When P substituting for Se (site 3 of 4) in In3GaSe4 (space group P3m1) (1 in 16) is calculated with PBE+D3(BJ), the unit-cell edge length a is 3.979 angstrom, the c-axis length is 16.34 angstrom, the average distance from the dopant site to its 3 nearest neighbors is 2.506 angstrom and the ΔV_atom/V_atom is -1.199 %. We ran DFT (PBEsol) on Ti3Co3Ge2Si (space group P-6) and found that its calculated energy gap is 0.00 eV. When a Sn-for-Ga substitution in tetragonal Ga2S2Te (space group I4_1md) (substitution level 1/12) is calculated with SevenNet-l3i5+D3(BJ) (machine-learned potential), the energy of substitution is 0.85 eV. When In4P3N (space group P-43m) is calculated with PET-OMAD-S (machine-learned potential), the average volume per atom is 22.6 Å3/atom. We ran DFT (PBE) on the orthorhombic ordered WSi1.5Ge0.5(010) surface (space group Amm2) (film thickness 9.2 Å) and found that its average nearest-neighbor distance is 2.541 angstrom, its z_max − z_min of the slab's atomic positions is 7.523 angstrom and its closest atom–atom distance is 2.493 angstrom. We ran DFT (PBEsol) on cubic ZnSrBaTeO6 (space group F-43m) and found that its Hill shear modulus is 67.84 GPa, its modulus of elasticity (Hill average) is 174.6 GPa, its maximum phonon frequency at Γ (simulation cell) is 717.5 cm⁻¹, its Poisson's ratio (Voigt–Reuss–Hill average) is 0.287, its polycrystalline longitudinal sound velocity is 5.863 km/s and its transverse sound velocity vt of the polycrystalline aggregate is 3.205 km/s. We ran SevenNet-l3i5 (machine-learned potential) on cubic ordered Mg0.5Zn0.5Al2Se4 (space group F-43m) and found that its average volume per atom is 22.3 Å3/atom. When orthorhombic AlNb3CN3 (space group Pmm2) is calculated with LDA (VWN), the calculated energy gap is 0.00 eV. When the (110) surface of tetragonal SiS2 (space group I-42d) (12.0 Å film) is calculated with PBE+D3(BJ), the ionization potential is 6.77 eV. When a (10-10) slab of NbMnAs2 (about 9 Å thick, with tin in place of the outermost arsenic) is calculated with DFT (PBEsol), the total magnetic moment per atom is 0.81 μB/atom. We ran DFT (PBE) on a neutral vacant In site in zincblende InSb (calculated in a cell of 32 atoms) and found that its average outward displacement of the defect's nearest neighbors is -0.456 angstrom and its largest atomic shift in the host crystal is 0.456 angstrom. When orthorhombic NiZrSi2 (space group Pmn2_1) is calculated with DFT (PBEsol) (remark: doubtful: it includes the strain energy of another functional's geometry), the ΔHf is -0.73 eV/atom. We ran DFT (PBEsol) on trigonal InAgAu3 (space group P3m1) (remark: doubtful: it includes the strain energy of another functional's geometry) and found that its ΔHf is -0.03 eV/atom. When the rhombohedral ScLaH4(11-20) surface (space group R-3m) (film thickness 3.7 Å) is calculated with DFT (PBE), the z_max − z_min of the slab's atomic positions is 2.037 angstrom and the closest atom–atom distance is 2.026 angstrom. We ran DFT (PBE) on a Mn-for-Cr substitution in NaCl-type CrTe (substitution level 1/16) and found that its energy of substitution is -0.16 eV. We ran PBEsol+D3(BJ) on an isolated sheet of Sn3TeSe5 (remark: doubtful) and found that its conduction-band effective mass is 0.31 m₀.